| crystal | system | functional | remark | activation energy Ea referenced to the adsorbed state [eV] | transition-state level, with the zero of energy at the separated reactants [eV] |
|---|---|---|---|---|---|
| TiN(111) slab with F adatoms filling all the positions that would continue the N sublattice | reaction F* + MoCl5 → Cl* + MoFCl4, surface cell area 0.93 nm² | r2SCAN+rVV10 | this method missed its lab check on barriers; an approximate top, which may be no true saddle | 0.92 | 0.07 |